- Heusler Ga₂RhLi, r2SCAN-relaxed structure: r2SCAN + Boltzmann transport with a constant mean free path (remark: this method missed its lab check) apparent carrier density 1/(e·abs(⟨RH⟩)) at 295 K 11.0 ×10²² cm⁻³, Hall mobility per nm of mean free path at 295 K 0.694 cm2/V·s
- NH2 adsorbed on Ru(0001): rev-vdW-DF2 (remark: this method missed its lab check) formation energy with NH₃(g) and H₂(g) as reference states -0.75 eV
- α-cristobalite SiO2(101) with 4.9 OCH3 per nm², recoil ejection of H from the surface, 4.96 eV primary knock-on atom H in the topmost position, 1 H–C bond to the slab, directed along the normal toward vacuum, 1.63 nm² cell, 0 K, one simulation: r2SCAN molecular dynamics force on hydrogen directed back towards the surface at 1.88 fs 4.39 eV/Å, force on hydrogen directed back towards the surface at 4.51 fs 2.35 eV/Å, force on hydrogen directed back towards the surface at 8.66 fs 0.76 eV/Å, force on hydrogen directed back towards the surface at 14.52 fs 0.29 eV/Å, force on hydrogen directed back towards the surface at 21.93 fs 0.10 eV/Å
- silicon (Si) (space group Fd3̄m), ordered substitutional alloy with Ga occupying 1/16 of the Si sites, F4̄3m Si₁₅Ga cell, zero net charge, [111] tensile loading, transverse and shear stresses relaxed: r²SCAN shortest interatomic distance d(Si–Si) at the highest stress for pairs that were neighbours before straining 2.37 Å, d_max(Si–Si) at peak stress over the neighbour pairs of the undeformed lattice 2.87 Å, shortest interatomic distance d(Si–Ga) at the highest stress for pairs that were neighbours before straining 2.49 Å, maximum Si–Ga bond length at peak stress (bonds as defined in the unstrained crystal) 2.70 Å
- amorphous TiO2 with 4.1 OH per nm², reaction MoCl5 → MoCl4* + Cl* at a full inhibitor layer of aniline (bound by aniline + OH* → C6H6N* + H2O; 2.7 per nm²), 1.46 nm² cell, gas at 10 Pa: transition-state theory on HSE06-D3(BJ)//r2SCAN+rVV10 (remark: not checked against measurements; its electronic state is in doubt; one patch of a glass that a learned potential made; with estimated vibrations) decadic logarithm of the rate coefficient in s⁻¹ for reaction out of the adsorbed state at 400 °C 8.5
- gallium(III) nitride (GaN), (v_N + As_N) complex, defect charge of +1: r²SCAN Bader charge of one Ga atom 1.3 Å from the defect center 0.87 e, mean Bader charge per atom for 2 Ga atoms lying 2.6 Å from the defect center 1.42 e, mean Bader charge per atom for 2 Ga atoms lying 2.8 Å from the defect center 1.42 e, mean Bader charge per atom for 2 N atoms lying 2.8 Å from the defect center -1.59 e, Bader charge of one Ga atom 3.3 Å from the defect center 1.16 e, mean Bader charge per atom for 2 N atoms lying 3.5 Å from the defect center -1.59 e
- sinoite (disilicon dinitride oxide), F_O defect, defect charge of -1: r²SCAN Bader charge of one N atom 3.6 Å from the defect center -2.31 e, Bader charge of one Si atom 3.8 Å from the defect center 3.12 e, mean Bader charge per atom for 2 Si atoms lying 3.9 Å from the defect center 3.12 e
- ruthenium monosilicide (RuSi) (space group Pm3̄m), unsupported Ø 0.56 nm nanowire with [111] axial orientation, made, 10 atoms/cell, cell formula Ru₅Si₅, 300 K, I ∥ wire axis: PBEsol on rescaled r2SCAN geometries (remark: not checked against measurements; very sensitive to the Fermi level) ballistic conductance Gb 1.46 G₀, ballistic conductance per unit cross-sectional area 0.462 ×10¹⁵ S/m², ballistic conductance per area normalized to the bulk value 1.01, relative conductivity σ/σ_bulk (constant-τ approximation, same τ for both) 0.276, majority-spin fraction of the ballistic conductance 54 %
- amorphous indium gallium zinc oxide with an atomic ratio of In:Ga:Zn = 1:3:2, Ga atom (bonded to 5 O; 2.39 Å from the defect) at interstitial H (charge -1; as a hydroxyl; nearest metals Ga at 2.4 Å, Zn at 2.5 Å, In at 3.1 Å, Ga at 3.4 Å and Zn at 3.7 Å): HSE06 on r2SCAN geometries (remark: such values missed their lab check; a learned potential made the glass; it may ionize in a larger cell; metals trap two of the electrons, and in HSE06 such forms are almost never as stable as charge +1) ⁷¹Ga C_Q 17.9 MHz
- Al + Zr system (two neutral atoms in free space), classical trajectories on the repulsive branch of the lowest potential curve found, at the stated c.m. energy: scalar-relativistic PBE0 (remark: not checked against measurements) diffusion cross section at 100 eV 3.83 Å², diffusion cross section at 300 eV 2.17 Å², diffusion cross section at 1000 eV 1.04 Å², diffusion cross section at 3000 eV 0.487 Å²
- 4H-silicon carbide (space group P6₃mc), Mo_Si defect, 4H polytype, quasi-cubic Si site, charge q = 0, spin moment 2 μB, defect density 1 × 10²⁰ cm⁻³: HSE06 (partly with r2SCAN force constants) + T-matrix and Boltzmann transport (remark: the same calculation in r2SCAN missed its lab check; leaves out scattering by the defect's spin or reorientation; from a small supercell, whose images affect the defect strongly) average phonon-defect relaxation rate 1/τ at 2 THz, force-constant change only 0.22 ns⁻¹, average phonon-defect relaxation rate 1/τ at 3 THz, force-constant change only 1.3 ns⁻¹, average phonon-defect relaxation rate 1/τ at 4 THz, force-constant change only 6.3 ns⁻¹, average phonon-defect relaxation rate 1/τ at 6 THz, force-constant change only 130 ns⁻¹, average phonon-defect relaxation rate 1/τ at 8 THz, force-constant change only 120 ns⁻¹, average phonon-defect relaxation rate 1/τ at 12 THz, force-constant change only 47 ns⁻¹
- pristine AlN (101̄0) facet, Si atom (in ClH2Si; bonded to 2 H and Cl, and to N of the surface) of reacted SiH2Cl2 (split into ClH2Si (on Al and N) and Cl (on Al)), adsorbate coverage of 1.08 per nm²: PBEsol ΔSCF on r2SCAN+rVV10 geometries (remark: its lab check passed, but had no case like this; other products may be lower) BE(Si 2p3/2) relative to E_vac of the surface prior to adsorption (single-line experimental calibration) 106.70 eV